Simulation summary

Sr3Al2O6 (No. 139), +1.6% biaxial strain in the (001) plane, other dimensions held by PBEsol → energy relative to the unstrained cell 6.345 meV/atom, mean in-plane stress, positive in tension 5.077 GPa
ScGaAl2N4 (No. 65), +2.4% uniaxial strain along [100] by PBEsol → energy relative to the unstrained cell 5.962 meV/atom, uniaxial stress, positive in tension 8.361 GPa
In4GaP3Sb2 (No. 160), +1.6% biaxial strain in the (11-20) plane, other dimensions held by PBEsol → energy relative to the unstrained cell 5.611 meV/atom, mean in-plane stress, positive in tension 1.952 GPa
Hg3SSe2 (No. 156), -2.4% uniaxial strain along [11-20], other dimensions held by LDA → energy relative to the unstrained cell 3.803 meV/atom, uniaxial stress, positive in tension -1.920 GPa
InAlPAs (No. 25), -1.5% uniaxial strain along [001] by r²SCAN+D3(BJ) → energy relative to the unstrained cell 1.103 meV/atom, uniaxial stress, positive in tension -0.967 GPa
In3Ga2P2Sb3 (No. 160), -0.5% uniaxial strain along [0001] by r²SCAN+D4 → energy relative to the unstrained cell 0.220 meV/atom, uniaxial stress, positive in tension -0.497 GPa
MgZnS2 (No. 122), +3% uniaxial strain along [110] by r2SCAN → energy relative to the unstrained cell 3.993 meV/atom, uniaxial stress, positive in tension 2.006 GPa
SrHfO3 (No. 63), +1.5% biaxial strain in the (010) plane by r2SCAN → energy relative to the unstrained cell 5.664 meV/atom, mean in-plane stress, positive in tension 4.437 GPa
InGa2P2As (No. 119), +2.4% biaxial strain in the (001) plane by PET-OMat-S (machine-learned potential) → energy relative to the unstrained cell 8.017 meV/atom, mean in-plane stress, positive in tension 2.188 GPa
LiInTe2 (No. 164), +0.75% uniaxial strain along [11-20] by MS1 → energy relative to the unstrained cell 0.161 meV/atom, uniaxial stress, positive in tension 0.349 GPa
Ca3Al2As4 (No. 15), -2.4% biaxial strain in the (010) plane by PBEsol → energy relative to the unstrained cell 10.40 meV/atom, mean in-plane stress, positive in tension -3.097 GPa
HfO2 (No. 29), +2.4% shear strain between [100] and [010] by r2SCAN → energy relative to the unstrained cell 2.744 meV/atom, shear stress 3.281 GPa
HfZrN2O (I4mm), +1% uniaxial strain along [110] by PBEsol → energy relative to the unstrained cell 1.211 meV/atom, uniaxial stress, positive in tension 2.283 GPa
c-Zr3N4, -0.5% biaxial strain in the (110) plane by AM05 → energy relative to the unstrained cell 0.915 meV/atom, mean in-plane stress, positive in tension -2.483 GPa
AuIn2 (No. 225), +1.5% uniaxial strain along [110] by CHGNet 0.3.0 (machine-learned potential) → energy relative to the unstrained cell 0.145 meV/atom, uniaxial stress, positive in tension 0.121 GPa
1T-HfSe2 (No. 164), -2% uniaxial strain along [0001] by r²SCAN+D3(BJ) → energy relative to the unstrained cell 1.386 meV/atom, uniaxial stress, positive in tension -0.848 GPa
ZrSiO4 (No. 141), +1% biaxial strain in the (110) plane by PBEsol → energy relative to the unstrained cell 1.984 meV/atom, mean in-plane stress, positive in tension 3.114 GPa
K4Cu4SeS3 (No. 44), +1.2% biaxial strain in the (010) plane by r2SCAN → energy relative to the unstrained cell 2.758 meV/atom, mean in-plane stress, positive in tension 1.633 GPa
Zn2Hg2SeTe3 (No. 156), -2.4% biaxial strain in the (10-10) plane by PET-MAD-S 1.6 (machine-learned potential) → energy relative to the unstrained cell 8.365 meV/atom, mean in-plane stress, positive in tension -1.875 GPa
In4AsPSb2 (No. 8), +3.6% shear strain between [010] and [100] by r2SCAN → energy relative to the unstrained cell 2.529 meV/atom, shear stress 0.725 GPa
FeSi (Pm-3m), +2% biaxial strain in the (110) plane, other dimensions held by TPSS → energy relative to the unstrained cell 14.51 meV/atom, mean in-plane stress, positive in tension 10.68 GPa
CaTlSbBr2Cl4 (No. 5), -3% uniaxial strain along [001] by MACE-MPA-0 (machine-learned potential) → energy relative to the unstrained cell 1.063 meV/atom, uniaxial stress, positive in tension -0.306 GPa
AlN (No. 225), -0.8% uniaxial strain along [111] by PET-OMAD-S (machine-learned potential) → energy relative to the unstrained cell 1.090 meV/atom, uniaxial stress, positive in tension -5.217 GPa
WPtCd (P4/nmm), +1.5% biaxial strain in the (001) plane by MACE-MPA-0 (machine-learned potential) → energy relative to the unstrained cell 6.113 meV/atom, mean in-plane stress, positive in tension 3.619 GPa
2H-SnS2 (No. 164), +4.5% shear strain between [11-20] and [1-100] by rev-vdW-DF2 → energy relative to the unstrained cell 6.483 meV/atom, shear stress 1.998 GPa
anatase-type ZrO2, -1.2% biaxial strain in the (110) plane by rigid-ion Morse (force field) → energy relative to the unstrained cell 2.714 meV/atom, mean in-plane stress, positive in tension -2.554 GPa
Pb2CdSnSe4 (No. 160), -1.6% uniaxial strain along [0001] by SCAN+rVV10 → energy relative to the unstrained cell 1.301 meV/atom, uniaxial stress, positive in tension -0.758 GPa
MnFe2 (Cmcm), +2.4% biaxial strain in the (100) plane, other dimensions held by MEAM (force field) → energy relative to the unstrained cell 12.94 meV/atom, mean in-plane stress, positive in tension 6.816 GPa
Si7C (No. 25), -2.4% uniaxial strain along [010] by LDA → energy relative to the unstrained cell 6.181 meV/atom, uniaxial stress, positive in tension -4.865 GPa
SiO2 (No. 72), -2.4% biaxial strain in the (010) plane by r2SCAN → energy relative to the unstrained cell 4.656 meV/atom, mean in-plane stress, positive in tension -2.491 GPa
Zn2Ge2P2SbAs (P1), +2.4% biaxial strain in the (001) plane, other dimensions held by LDA → energy relative to the unstrained cell 12.87 meV/atom, mean in-plane stress, positive in tension 3.705 GPa
Cd2Hg2ZnSe5 (Cm), -1.5% biaxial strain in the (001) plane by r2SCAN → energy relative to the unstrained cell 2.370 meV/atom, mean in-plane stress, positive in tension -0.915 GPa